compound; symmetry; system; method; remark; result; expt.
Ti3Au3Zn3Al2Ga; P-1, no. 2; -; r2SCAN meta-GGA; -; "density of electronic states g(E) within roughly 0.4 eV on either side of the Fermi level 0.549 states/eV per atom; G_Hill 63.32 GPa; Hill-averaged Young's modulus 164.0 GPa; mixing energy relative to TiAuZnGa and TiAuZnAl in the Pmmm structure 0.134 meV atom⁻¹; VRH Poisson's ratio 0.295; isotropic aggregate V_P 4.828 km s⁻¹"; -
Ag2HgSiS4; I-42m, no. 121; Ga_Hg defect, 1/4 substitution; DFT (PBEsol); doubtful; "total spin magnetic moment of the cell 0.185 μB; maximum site-projected spin moment 0.043 μB"; -
In2Ga2PAs3; P-4m2, no. 115; neutral P_In defect, 32-site supercell; MGGAC; -; "calculated largest energy gap near the Fermi level 0.488 eV; calculated HOMO-LUMO gap 0.242 eV"; -
Cu2Sb2Se5; C2/m; -; vdW-DF2; -; heat of formation -0.2 eV per atom; -
inverse perovskite Ti3InN; -; Zr_Ti defect, with 8.33% zirconium; r2SCAN meta-GGA; -; change in cell volume per atom 2.509 %; -
ZrNH; F-43m, no. 216; -; PET-MAD-S 1.6 (machine-learned potential); -; average volume per atom 11 Å³ per atom; -
Sc2ZrN3; Immm, no. 71; (001) facet, 9.5 Å slab; HSE06 hybrid DFT; -; electron work function 2.2 eV; -
FeNi4Al; C2/m, no. 12; (100) facet, 15.2 Å slab; HSE06 hybrid DFT; doubtful: it includes the strain energy of another functional's geometry; surface energy γ 1.9 J/m²; -
Pb2CdSnTe4; R3m, no. 160; (11-20) facet, 11.2 Å slab; MS1; doubtful: it includes the strain energy of another functional's geometry; surface energy γ 0.3 J/m²; -
β-calcium nitride; -; Ag_Ca defect, 1/18 substitution; r2SCAN meta-GGA; -; "calculated largest energy gap near the Fermi level 1.177 eV; calculated HOMO-LUMO gap 0.000 eV"; undoped Ca3N2 (α, anti-bixbyite, Ia-3): band gap = 1.55 eV
pentatungsten trisilicide; C2/c, no. 15; Zr_W defect (15-fold site), 1/20 substitution; DFT (PBEsol); -; density of electronic states g(E) within roughly 0.4 eV on either side of the Fermi level 0.520 states/eV per atom; -
Fe2Pt2Ni5; C2/m; (001) surface, 18.7 Å film; DFT (PBEsol); -; magnetic moment 1.1 μB per atom; -